[r²SCAN + SOC] orthorhombic CoW₂B₂ (#71), structure optimized with r2SCAN, axes chosen so that c > b > a: Sharvin conductance per unit area through the (001) plane = 0.539 ×10¹⁵ S/m², Sharvin conductance per unit area through the (100) plane = 0.695 ×10¹⁵ S/m², Sharvin conductance per unit area through the (010) plane = 0.790 ×10¹⁵ S/m², Sharvin conductance per unit area through the (110) plane = 0.718 ×10¹⁵ S/m², Sharvin conductance per unit area through the (101) plane = 0.673 ×10¹⁵ S/m², Sharvin conductance per unit area through the (011) plane = 0.729 ×10¹⁵ S/m²
[DFT-r2SCAN] non-crystalline InGaZnO₄, O atom (bonded to 1 In, 1 Ga and 1 Zn; 3.88 Å from the defect) at an O vacancy holding one H (charge +1; as H on metal; the missing O was bonded to 2 In, 1 Ga and 1 Zn; nearest metals In at 2.0 Å, Zn at 2.1 Å, Ga at 2.2 Å, In at 2.8 Å and Zn at 3.2 Å) (remark: such values missed their lab check; a learned potential made the glass): ¹⁷O C_Q = 5.49 MHz, EFG tensor asymmetry = 0.64
[RPBE on rescaled r²SCAN geometries] orthorhombic Ni₂Si (#62), freestanding 0.47-nm-diameter nanowire oriented along the [010] direction, 6 atoms per unit cell, composition Ni₄Si₂, T = 300 K, transport along the wire axis (remark: not checked against measurements): ballistic quantum conductance at ΔEF = -0.2 eV = 3.87 G₀, ballistic quantum conductance at ΔEF = -0.1 eV = 3.99 G₀, ballistic quantum conductance at ΔEF = +0.1 eV = 4.00 G₀, ballistic quantum conductance at ΔEF = +0.2 eV = 4.00 G₀
[DFT-r2SCAN] wurtzite Al₀.₇₅Sc₀.₂₅N carrying Be on the cation sublattice at 2.08% site occupancy and O on the anion sublattice at 2.08% site occupancy, fully relaxed Al₃₅Sc₁₂BeN₄₇O supercell, one special quasi-random structure (remark: the same calculation in HSE06 missed its lab check): calculated E_gap (counting any defect levels) = 4.0 eV
[RPBE-D3//r²SCAN+rVV10] MoOCl₄ adsorbed on amorphous SiO₂ (F: 4.1 nm⁻²), associative (non-dissociative) adsorption at 0.69 nm⁻² (remark: not checked against measurements; one small patch, and a learned potential made the glass; the surface is metastable, as it has a lower form; at best metastable, as a reacted form is lower in r2SCAN+rVV10): E_slab+ads − E_slab − E_ads,free = -0.63 eV
[DFT-r2SCAN] BN (F-43m), C on B's site next to a vacancy of N, in its lowest form at each charge (remark: the pair may not be bound; not checked against measurements): trace of the relaxation volume tensor for q = +2, EF at the VBM = -0.1 Å³, Ω_rel for q = +2 with EF at the conduction-band minimum = 1.0 Å³, formation energy shift per percent of tensile biaxial (001) strain, q = +2, at EF = EV = 3 meV/%, rate of change of the formation energy with uniaxial-stress tensile strain along [110], q = +2, Fermi energy at the valence band edge, lowest value over orientations = -3 meV/%, maximum strain derivative of the defect formation energy over orientations, uniaxial tension along [110], charge state +2, Fermi level at the VBM = 7 meV/%
[harmonic transition-state theory on optB88-vdW//rev-vdW-DF2] SiH₃N(C(CH₃)(NCH(CH₃)₂))(CH(CH₃)₂)* → iPr-amd* + SiH₃* on the Si-terminated CoSi₂(111) surface, iPr-amd: N,N'-diisopropylacetamidinate (remark: the same calculation in rev-vdW-DF2 missed its lab check on barriers): decadic logarithm of the forward rate coefficient in s⁻¹ at 200 °C = 4.7, decadic logarithm of the forward rate coefficient in s⁻¹ at 300 °C = 6.1, decadic logarithm of the forward rate coefficient in s⁻¹ at 400 °C = 7.1, log10 of the reverse rate constant in s⁻¹ at 300 °C, per site at unit coverages = -1.8, common logarithm of the reaction probability per molecule striking the surface from the gas at 300 °C = -4.0
[HISS] near-interfacial V_O defect with one F atom added, a-HfO₂ on a-In₂O₃, at a depth of 6.5 Å in amorphous In₂O₃ from interface 1 (remark: one site in one model; shallow levels aren't counted): equilibrium charge state over the entire bandgap of amorphous In₂O₃ = 1 e
[LAK on r²SCAN geometries] amorphous In-Ga mixed oxide with a molar In-to-Ga ratio of 1:1, O atom (bonded to 1 In and 2 Ga; to 3 Ga without the defect; 3.03 Å from the defect) at interstitial H (charge +1; as a hydroxyl; nearest metals Ga at 2.4 Å, In at 2.7 Å, In at 2.8 Å, Ga at 3.1 Å and Ga at 3.3 Å) (remark: such values missed their lab check; a learned potential made the glass): ¹⁷O C_Q = 3.11 MHz
[ωB97M-V/C-PCM//B3LYP-D4] reaction of HF with the yttrium silicate model compound Y(OH)₂(H₂O)-OSi(OH)₃ to break the Y–O bond under aqueous conditions, 3 additional explicit water molecules, 1 M etchant, pathway in which the metal first binds the incoming group (remark: this method missed its lab check; includes the metal's uptake of water; the metal may hold too few waters; forms with a further bridge, which can be much lower, were left out): Gibbs free energy of the reactant complex relative to the separated reactants at 25 °C = -108.6 kJ mol⁻¹, free energy of the Y–F bond-forming transition state TS1 relative to the isolated reactants at 25 °C = -71.8 kJ mol⁻¹, Gibbs energy change at 25 °C from the separated reactants to the first intermediate (bond uncleaved, metal bearing a new group other than water) = -134.4 kJ mol⁻¹, TS2 free energy vs. free reactants (2 H transfers, 25 °C) = -106.9 kJ mol⁻¹, free energy of intermediate 2, with the bond unbroken and a new non-aqua ligand on the metal centre, relative to the isolated reactants at 25 °C = -101.9 kJ mol⁻¹, ΔG(TS3, Y–O cleavage) vs. separated reactants at 25 °C = -83.7 kJ mol⁻¹
[r²SCAN+rVV10] ferroelectric Pca2_1 Hf₀.₅Zr₀.₅O₂(001) film sandwiched between Mo(110) electrodes under short-circuit conditions, 8 cation planes thick, ordered alloy, bcc Mo strained to fit the film, abrupt single-domain model, polarization counted from cubic fluorite, with Al in place of all the outermost cations and 1/2 O removed for each outermost cation at its top interface, polarized toward the top interface, at the interface that the polarization points away from (remark: not checked against measurements): Hf(film)–Mo(electrode) contacts per unit interface area = 12.6 per nm², minimum d(Hf–Mo) across the interface (film Hf, electrode Mo) = 2.94 angstrom, average Hf(film)–Mo(electrode) contact distance = 3.40 angstrom
[DFT (LDA)] polar orthorhombic (Pca21) Hf0.5Zr0.5O2 with Ce on 6.25% of the cation sites, (001) film at -3% biaxial strain, one quasi-random Hf15Zr15Ce2O64 cell, uniform polarization reversal with the polar and spacer layers swapping roles (remark: the same calculation in r2SCAN+rVV10 missed its lab check; real films switch at far lower fields): intrinsic coercive field from the maximum slope of the switching path, forward = 11.5 MV/cm, intrinsic coercive field for backward switching, from the steepest slope of the energy path = 11.3 MV/cm
[RPBE//rev-vdW-DF2] the reaction CH3C(CH3)NH2* → CH3C(CH2)NH2* + H* on Rh(111): Ea from the adsorbed reactant = 0.71 eV
[r²SCAN+rVV10] adsorbate-free Ru (0001) facet, O atom (bonded to H and C, and to Ru of the surface; donating an H bond to O) of intact adsorbed hexafluoroacetylacetone (enol), surface concentration Γ = 0.99 nm⁻²: bond distance R(O–H) = 1.01 angstrom, bond distance R(O–C) = 1.42 angstrom, distance from adsorbate O to the bonded surface Ru atom = 2.32 angstrom, H···O hydrogen-bond length (as donor) = 1.60 angstrom, Δz above the uppermost heavy atom of the adsorbate-free surface = 2.2 angstrom
[r²SCAN+rVV10] dicobalt hexacarbonyl tert-butylacetylene adsorbed on Si0.5Ge0.5(100)-(2×1), with one H on each dimer atom, coverage 0.41 per nm², intact (remark: one random arrangement of the alloy): min. nonbonded d(Co···H), Co in adsorbate, H in surface = 3.15 angstrom
[rev-vdW-DF2//r²SCAN+rVV10] clean ZnO(101̄0) (wurtzite), reaction Hf(NEtMe)4 → Hf(NEtMe)3* + NEtMe* (dissociative adsorption), 1.34 nm² surface cell (remark: r2SCAN+rVV10 missed its lab check on barriers; a higher saddle may lie on the way; a lower path may exist; crowded by its periodic images; other bonds change too; the saddle covers only a later part of the step): barrier height referenced to the adsorbed state = 0.71 eV, apparent barrier referenced to separated reactants = -2.58 eV, reverse activation energy from an intermediate = 0.49 eV
[PBEsol + Landauer transport] the Σ87 (11 -7 2)[11-2] symmetric tilt grain boundary in bcc Ta (remark: the same calculation in r2SCAN missed its lab check; may depend on the cell's size): RA = 0.716 fΩ m², ⟨R⟩, average electron reflection probability = 55.9 %, G/A (Landauer) = 0.7811 ×10¹⁵ S/m²
[ωB97M-V//ωB97X-D3(BJ)] gas-phase dissociation Se(tBu)Cl⁺ → Se(tBu) + Cl⁺ (remark: not checked against measurements): energy of dissociation at 0 K = 7.34 eV
[LAK] hexagonal SnRhHf (#190), r2SCAN lattice parameters and atomic positions: Sharvin conductance per unit area through the (0001) plane = 0.331 ×10¹⁵ S/m², Sharvin conductance per unit area through the (101̄0) plane = 0.115 ×10¹⁵ S/m², Sharvin conductance per unit area through the (112̄0) plane = 0.118 ×10¹⁵ S/m², Sharvin conductance per unit area through the (101̄1) plane = 0.236 ×10¹⁵ S/m²
[harmonic transition-state theory on rev-vdW-DF2] surface reaction CH₃C(O)CHCCH_ads → CH₃CCHCCH_ads + O_ads on IrAl(110), Al/Ir termination (remark: this method missed its lab check on barriers): decadic logarithm of the forward rate coefficient in s⁻¹ at 200 °C = 1.9, decadic logarithm of the forward rate coefficient in s⁻¹ at 300 °C = 3.8, decadic logarithm of the forward rate coefficient in s⁻¹ at 400 °C = 5.0, log10 of the reverse rate constant in s⁻¹ at 300 °C, per site at unit coverages = 3.8
[ωB97M(2) with measured sublimation enthalpies and rev-vdW-DF2's formation energy of the solid] reaction Sc(Me-amd)Cp2(g) + 4 Al(CH3)3(g) → Al3Sc(s) + AlCp(g) + CpH(g) + CH3NCCH2(g) + 6 C2H4(g) + HCN(g) + 7 H2(g), Me-amd: N,N'-dimethylacetamidinate (remark: the same calculation in ωB97M-V missed its lab check): reaction enthalpy ΔH at T = 298 K = 12.54 eV
[r²SCAN+rVV10] TiN(100) (clean surface), reaction [C2H3O2]* + WF6 → F* + [C2H3O2]WF5* at a full inhibitor layer of acetic acid (bound by AcOH → C2H3O2* + ½ H2; 5.6 per nm²), 1.78 nm² supercell (remark: not checked against measurements; an unconfirmed saddle; its electronic state is in doubt; the adsorbed precursor is ionized, so this holds only at about one per cell): surface reaction barrier starting from the adsorbed state = 0.61 eV
[B2GP-PLYP-D3(BJ)//ωB97X-D3(BJ)] electron-impact ion-pair formation from gas-phase RuHCl₃ giving RuHCl₂⁺ and Cl⁻ (remark: not checked against measurements; a ground state's spin is unsure): reaction threshold energy from thermochemistry at 0 K = 8.65 eV
[r²SCAN+rVV10//rev-vdW-DF2] decomposition CH₃NH₂* → CH₃NH* + H* over Si-terminated IrSi(011), indexed with b < a < c (remark: the same calculation in rev-vdW-DF2 missed its lab check): Ea from the adsorbed reactant = 0.80 eV, ETS relative to the gas-phase reactant = -1.02 eV